First-principles data

LAK on r2SCAN geometries run on a-InGaZnO (In:Ga:Zn = 4:2:3), O atom (bonded to 3 In and 1 Zn; 3.58 Å from the defect) at an O vacancy (charge 0; the missing O was bonded to 1 In, 1 Ga and 2 Zn; nearest metals Ga at 1.5 Å, Zn at 1.7 Å, Zn at 2.1 Å, In at 2.4 Å and Zn at 3.4 Å) (remark: such values missed their lab check; a learned potential made the glass) finished: ¹⁷O QCC (C_Q) = -2.06 MHz
LAK on r2SCAN geometries run on amorphous Ga-Zn oxide (Ga:Zn = 1:5), O atom (bonded to 4 Zn; 3.07 Å from the defect) (the higher in coupling of 2 such) at interstitial H (charge -1; as H on metal; nearest metals Zn at 1.6 Å, Zn at 1.7 Å, Zn at 2.8 Å, Zn at 3.1 Å and Zn at 3.2 Å) (remark: such values missed their lab check; a learned potential made the glass; usually not the lowest form at this charge; includes a lasting rearrangement of the glass) finished: ¹⁷O QCC (C_Q) = -1.58 MHz
r2SCAN run on monoclinic gallia, vacancy-beryllium pair (V_O–Be_Ga), charge state +1, O site with 3 Ga neighbours at 1.84–1.94 Å and Ga site with 4 O neighbours at 1.84–1.87 Å (remark: such values missed their lab check, which had only other elements) finished: initial-state Ga 2p core-level shift (CLS) in binding energy vs. pristine bulk, mean over 2 atoms 3.0 Å from the defect centre = 0.23 eV, initial-state Ga 2p core-level shift (CLS) in binding energy vs. pristine bulk, mean over 2 atoms 3.1 Å from the defect centre = 0.93 eV
transition-state theory on HSE06-D3(BJ)//r2SCAN+rVV10 run on H-covered Ge(100)-(2×1) at 1 ML (one H per dimer atom), reaction Ge-H* + InMe3 → Ge-Me* + InHMe2 (ligand's swap with surface hydrogen), surface cell area 1.28 nm² (remark: not checked against measurements) finished: lg(k/s⁻¹), adsorbed state → TS, at 300 °C = 1.3, lg(k/s⁻¹), adsorbed state → TS, at 400 °C = 3.0
ωB97X-D3(BJ) run on BCl2I + HI → BClI2 + HCl protolysis transition state in the gas phase, on the singlet potential energy surface finished: B-Cl distance (breaking bond) = 1.96 Å, bond order (Mayer) of the B–Cl bond undergoing cleavage = 0.86, H-I distance (breaking bond) = 1.86 Å, bond order (Mayer) of the H–I bond undergoing cleavage = 0.53, length of the developing boron–iodine bond = 2.36 Å, Mayer bond index for the forming B-I bond = 0.81
LAK with a full core hole on r2SCAN geometries run on indium zinc oxide (amorphous, 2 In per 1 Zn), O atom (neighbours In at 2.07 Å (which has 5 O), In at 2.13 Å (5 O), In at 2.17 Å (5 O), In at 2.42 Å (6 O); 3.99 Å from the defect) at an O vacancy (charge +2; the missing O was bonded to 2 In and 1 Zn; nearest metals Zn at 1.5 Å, In at 2.1 Å, Zn at 2.7 Å, In at 2.9 Å and Zn at 3.1 Å), convolved with a 1 eV broadening function, energies calibrated on the observed peak of ZnO (remark: not checked against measurements; a learned potential made the glass) finished: peak absorption cross section at the oxygen K edge (1st peak out of 3) = 0.79 Mb, peak absorption cross section at the oxygen K edge (2nd peak out of 3) = 0.99 Mb, O K-edge XANES peak cross-section (peak 3 of 3) = 0.35 Mb
DD-PBE0 on HSE06 geometries run on quartz-type germanium oxide, yttrium incorporated on the germanium sublattice (Y_Ge), charge +1, spin 1, about C1 symmetry, nucleus: Ge with 4 O at 1.73 to 1.78 Å, 1.78 Å from the atom with the most spin (remark: a lower, rearranged state exists; the ground state is unsure) finished: nuclear quadrupole coupling constant CQ of ⁷³Ge = -9.73 MHz, atomic spin population (Voronoi partitioning) = -0.006 electrons
HSE06 + one-dimensional multiphonon theory run on hafnium zirconate (HfZrO4) (Pc, monoclinic), hydrogen-yttrium pair (H_i–Y_Zr), overall spin moment 1 μB when the defect charge is +1, 0 μB when it is 0, metastable arrangement when it is 0 (remark: the same atoms are lower as another defect; the host also self-traps holes; from an extrapolated curve; such values missed their lab check badly, and real capture can be far faster) finished: σp(T = 300 K) for direct multiphonon capture of a hole at a defect of charge 0 = 3.5e-15 cm², σp(T = 150 K) for direct multiphonon capture of a hole at a defect of charge 0 = 2.3e-15 cm², σp(T = 450 K) for direct multiphonon capture of a hole at a defect of charge 0 = 4.5e-15 cm², Cp (300 K, direct multiphonon capture, defect charge q = 0 before capture) = 2.6e-08 cm³/s, thermal activation energy of σp near 300 K, hole capture by the defect in charge state 0 = 0.02 eV
HSE06-D3(BJ)//r2SCAN+rVV10 run on 2×1-reconstructed Si(100) surface with each dimer atom capped by a single hydrogen atom, reaction Si-H* + SiH2(NMe2)2 → Si-SiH2(NMe2)* + HNMe2 (ligand exchange on a hydrogen-ended surface), 1.18 nm² surface cell (remark: not checked against measurements; a higher saddle may lie on the way) finished: activation energy from the adsorbed state = 0.90 eV, saddle-point energy relative to the reactant asymptote = 0.26 eV, activation energy of the back reaction from an intermediate = 0.37 eV
ωB97M-V/SMD//B3LYP-D4 run on acidic Ti–O hydrolysis (cluster: Ti(OH)3-OTi(OH)3, model for: TiO2, etchant: aq. H3O⁺), extra explicit H2O: 4, etchant: 1 mol/L, reaction type: hydrolysis (remark: this method missed its lab check; the change with temperature is unreliable; the metal has fewer neighbors than in many solids, so may react far more easily than its film; the metal may hold too few waters; ωB97M-V's barriers on metals are below measured ones; forms with a further bridge, which can be much lower, were left out) finished: ΔG‡(80 °C, largest rise from reactants or any earlier minimum) = 51.6 kJ/mol, log10(k_Eyring/s⁻¹) per bond at 80 °C with 1 mol/L etchant = 5.2, ΔG‡(160 °C, largest rise from reactants or any earlier minimum) = 52.4 kJ/mol, log10(k_Eyring/s⁻¹) per bond at 160 °C with 1 mol/L etchant = 6.6
rev-vdW-DF2 run on elementary step MoI4* → MoI3* + I* on the Si termination of Mo3Si(110) at 14.8 nm⁻² H precoverage, 1.35 nm² surface supercell (remark: the layer rearranges into a higher form than its reference, and a lower one may exist) finished: r(Mo···I) of the scissile bond in the transition structure = 3.59 Å, absolute value of the transition-state imaginary frequency, frozen slab = 29 1/cm, Bader charge on the adsorbate in the transition state (net) = -0.68 e, E_ZPE(TS) − E_ZPE(IS) = -0.01 eV
DD-PBE0 on HSE06 geometries run on β-trisilicon tetranitride, silicon-oxygen pair (Si_N–O_N), charge -1, spin 1/2, on the N site with 3 Si at a mean 1.74 Å and the N site with 3 Si at a mean 1.74 Å, about C1 symmetry, nucleus: Si with 1 O at 1.66 Å, 2 N at 1.73 to 1.75 Å and 1 Si at 2.17 Å, 3.22 Å from the atom with the most spin finished: atomic spin population (Voronoi partitioning) = 0.017 electrons
PBE0-D3(BJ)//ωB97X-D3(BJ) run on cleavage of the Te(NiPr2)–Cl bond in gas-phase TeCl(NiPr2) (remark: not checked against measurements) finished: BDE(0 K) = 2.74 eV
binary-encounter-Bethe (BEB) theory on G0W0 levels//ωB97X-D3(BJ) run on gaseous SiBr(NMe2)3, name: bromotris(dimethylamino)silane (remark: not checked against measurements) finished: electron-impact TICS at 10 eV = 0.621 Å², electron-impact TICS at 12 eV = 2.13 Å², electron-impact TICS at 15 eV = 5.51 Å², electron-impact TICS at 20 eV = 12.9 Å², electron-impact TICS at 30 eV = 23.5 Å², electron-impact TICS at 50 eV = 31.8 Å²
r2SCAN+rVV10 with spin–orbit coupling run on Sb adatom on freestanding monolayer 1T-ZrS2 (remark: such values missed their lab check) finished: (1+/2+) thermodynamic transition level above the valence band edge = 0.61 eV, (1+/2+) thermodynamic transition level below the conduction band edge = 0.89 eV, (+2/+1) transition level referenced to vacuum = -6.15 eV, (0/1+) thermodynamic transition level above the valence band edge = 1.18 eV, (0/1+) thermodynamic transition level below the conduction band edge = 0.32 eV, (+1/0) transition level referenced to vacuum = -5.58 eV
ωB97M-V//ωB97X-D3(BJ) run on gaseous MnCp(C2Me2)(CO), name: (2-butyne)(carbonyl)(cyclopentadienyl)manganese (remark: the singlet is spin-contaminated, so the true gap may differ much; a ground state's spin is unsure) finished: Eel(S = 0) − Eel(S = 1) = 0.10 eV
r2SCAN+rVV10 on rev-vdW-DF2 geometries run on bare Rh(111), ordered monolayer of the phosphonic acid C12H11O3P (R-PO(OH)2 → RPO3H* + ½ H2, R = biphenyl-4-yl) (remark: this kind of calculation missed its lab check) finished: surface density that minimises the energy per adsorbed molecule (3.22, 4.02 and 4.6 compared) = 4.02 molecules/nm²
r2SCAN molecular dynamics run on clean Al(111) + 10.9 O/nm², recoil ejection of Al from the surface, Al kicked along the outward surface normal with 9.519 eV, bonded by 9 Al-Al and 3 Al-O bonds, 0.68 Å beneath the topmost atom, 0.83 nm² supercell, T = 0 K, single trajectory finished: restoring force on Al at 55.05 fs = 1.59 eV/Å, restoring force on Al at 66.6 fs = 1.54 eV/Å, restoring force on Al at 83.52 fs = 0.88 eV/Å, restoring force on Al at 104.52 fs = 0.27 eV/Å
r2SCAN+rVV10 run on single Ta adatom on the adsorbate-free W-terminated WC(0001) face (remark: this method missed its lab check on metal adatoms) finished: energy of adsorption from the free atom (negative for stable adsorption) = -6.656 eV
rev-vdW-DF2 run on reaction HCl* → Cl* + H* on Ni-terminated δ-Ni2Si(100) (axes b < a < c) precovered with 5.7 Cl per nm², 1.05 nm² surface supercell (remark: not checked against measurements; an adsorbed state may be short-lived) finished: reaction energy with each species adsorbed separately = -0.47 eV
r2SCAN+rVV10 run on amorphous SiO2 with a surface F coverage of 4.1 nm⁻², etch step (*O)SiF3 + HCl(g) → *OH + SiClF3(g) (HCl breaking the last Si-O back bond; once the site has reacted with 2 HF), scission of the 1.60 Å bond at the Si with starting bonds Si-F 1.56, 1.57, 1.57 Å and Si-O 1.60 Å, in-plane cell area 1.45 nm² (remark: one patch of a glass that a learned potential made; one site of one small amorphous model; the surface is metastable, as it has a lower form) finished: zero-point vibrational energy (ZPVE) correction to the barrier height from the adsorbed state = -0.06 eV, zero-point energy correction to the TS energy with respect to the isolated reactants = 0.00 eV, ΔZPE for reactant adsorption = 0.06 eV, zero-point energy correction to the reaction energy from separated reactants to separated products = 0.10 eV
DD-PBE0 on HSE06 geometries run on tetragonal rutile tin(IV) oxide, zinc incorporated on the tin sublattice (Zn_Sn), charge 0, spin 1, about C2v symmetry, nucleus: Sn with 6 O at 1.99 to 2.16 Å, 2.16 Å from the atom with the most spin, mean of 2 alike (remark: a lower, rearranged state exists) finished: atomic spin population (Voronoi partitioning) = -0.006 electrons
ωB97X-D3(BJ) run on gas-phase formation of RuH2Cl2 and BH2Cl from RuHCl3 and BH3 via ligand exchange finished: r(B-H) for the reacting bond of reactant 2 = 1.20 Å, Mayer bond order (MBO) of the reactive B–H bond in the second reactant = 0.98, B Hirshfeld charge (reactant 2) = 0.18 e
ωB97X-D3(BJ) run on gas-phase reaction Hf(CH3)2Cp2 + cyclo[OSiH2OSiH2OSiH2OSiH2] → Hf(OSiH2OSiH2OSiH2OSiH2(cyclo[CHCHCHCHCH]))(CH3)2Cp, second reactant: a molecular model of a siloxane ring of four Si; surface modeled: silica (remark: another of the model's groups binds in the highest saddle, which may lie too low) finished: molar activation entropy from infinitely separated reactants along the singlet reaction path at 1 bar and 298 K = -216.3 J/(mol K), ΔZPVE from the separated reactants to the singlet TS = 4.1 kJ/mol
harmonic transition-state theory on r2SCAN+rVV10//rev-vdW-DF2 run on reaction MoCp2Cl2* → Mo(cyclo[CCHCHCHCH])CpCl2* + H* on Mo(110) precovered with 5.7 CH3 per nm², 1.75 nm² surface supercell (remark: the same calculation in rev-vdW-DF2 missed its lab check on clean surfaces' barriers; an adsorbed state may be short-lived; may be too fast, as any rise to the separated fragments isn't counted) finished: log10 of the forward rate constant in s⁻¹ at 200 °C = 11.2, log10 of the forward rate constant in s⁻¹ at 300 °C = 11.6, log10 of the forward rate constant in s⁻¹ at 400 °C = 11.9
r2SCAN+rVV10 run on an O vacancy near the interface of amorphous HfO2 on monolayer WSe2, 4.6 Å into the amorphous HfO2 from interface 1, at a site bonded to 4 Hf (remark: one site in one model; a lower structure may be missing; the same calculation in HSE06 missed its lab check) finished: defect effective U parameter centered on charge state +1 = -0.35 eV
PBEsol at r2SCAN's lattice run on zinc-blende cadmium(II) telluride, hydrogen-vacancy pair (H_i–V_Cd), charge +1, Cs symmetry, local vibrational mode: the 2nd highest of 3 found about its light atoms, a bend or wag of H across its bond to Te finished: vibrational wavenumber in the harmonic approximation using a cell with 64 sites and a single k point = 393 1/cm
r2SCAN ΔSCF on r2SCAN+rVV10 geometries run on (0001)-oriented AlN with three-quarters of a monolayer of fluorine atoms, referenced to the topmost aluminum layer, C atom (bonded to 3 H and C; C-C 1.55 Å) of intact adsorbed ZnEt2, at a coverage of 1.00/nm² (remark: its lab check passed, but had no case like this; the slab has an unscreened polarization field; the slab's own field lowers the top's lines by roughly 0.55 eV against the substrate's; at best metastable, as a reacted form is lower; a bond of the surface opens) finished: C 1s binding energy (referenced to the vacuum level of the adsorbate-free surface, calibrated to one measured line) = 291.44 eV
HSE06 run on O vacancy next to 2 substitutional N on 2 neighboring O sites, near the interface of amorphous Al2O3 on amorphous SiO2, 0.6 Å from interface 1 on the amorphous Al2O3 side (remark: one site in one model) finished: total spin magnetization in charge state 0 = 0.00 μ_B
r2SCAN with HSE06 band edges + a hydrogenic model with r2SCAN's band mass run on Al8SbAs7 (F-43m), C on As's site, an ordered alloy, on the 24g site with 4 Al neighbours at a mean 2.47 Å (remark: this method missed its lab check) finished: (1-/0) thermodynamic transition level above the valence band edge = 0.08 eV, (1-/0) thermodynamic transition level below the conduction band edge = 1.57 eV
HSE06 on r2SCAN geometries run on a-InGaZnO (In:Ga:Zn = 2:1:1), Ga atom (bonded to 5 O at 1.83 to 2.19 Å), pristine, quenched model 8 (remark: such values missed their lab check; a learned potential made the glass) finished: ⁷¹Ga NMR quadrupolar coupling parameter C_Q = -20.6 MHz
binary-encounter-Bethe (BEB) theory on G0W0 levels//ωB97X-D3(BJ) run on gaseous NbFCl3, name: trichlorofluoroniobium (remark: not checked against measurements) finished: ⟨σ_ion v⟩ for Maxwellian electrons at kT_e = 2 eV = 3.1e-16 m³/s, ⟨σ_ion v⟩ for Maxwellian electrons at kT_e = 3 eV = 2.7e-15 m³/s, ⟨σ_ion v⟩ for Maxwellian electrons at kT_e = 5 eV = 1.9e-14 m³/s, ⟨σ_ion v⟩ for Maxwellian electrons at kT_e = 10 eV = 1e-13 m³/s